{"compound": "ZrPt2S5Se", "space_group": "P3m1", "method": "LAK", "remark": "doubtful: it includes the strain energy of another functional's geometry", "formation energy [eV per atom]": -0.8}
{"compound": "Na2TiWN4", "space_group": "I-4", "method": "PBEsol", "formation energy [eV per atom]": -0.8}
{"compound": "Ca6Cu2AuBi3", "space_group": "Immm", "method": "BEEF-vdW", "formation energy [eV per atom]": -0.6}
{"compound": "Au5InF8", "space_group": "I-4m2", "method": "HSE06", "formation energy [eV per atom]": -1.0}